Calculated properties

Crystal & Case & Functional & Remark & d_min(O_ads···Ti_surf), nonbonded [angstrom] \\
\hline
tricarbonyl(2,3-dimethylbutadiene)ruthenium adsorbed on TiN(111), with a full layer of O in the places of the next N & coverage 1.08 per nm², intact & r2SCAN+rVV10 & an idealized termination & 3.45 \\